DFT results

formula, space group, functional, spin polarisation at Fermi level [%]
AlMg30MnO32, "P4/mmm, No. 123", r2SCAN+U, -97
CoLa4Rh, "C2/m, No. 12", r2SCAN meta-GGA, 4
Ba6Rh2P, C2/m, r2SCAN+rVV10, 16
CoMgPt2, "P4/mmm, No. 123", r2SCAN meta-GGA, -30
Au2OY4, "P21/m, No. 11", r2SCAN meta-GGA, 3
Ni2Pd9Zn, P4/mmm, r2SCAN meta-GGA, -45
Ba6AgP, P-31c, r2SCAN meta-GGA, 68
NaCl-type AsNp, -, r2SCAN meta-GGA, 16